Formula & Space group & Method & Calculated band gap [eV] \\
\hline
Rb5PSe4F2 & Amm2, #38 & HSE06 & 2.71 \\
Pu2NiNaS4 & Cmcm, #63 & HSE06 & 0.00 \\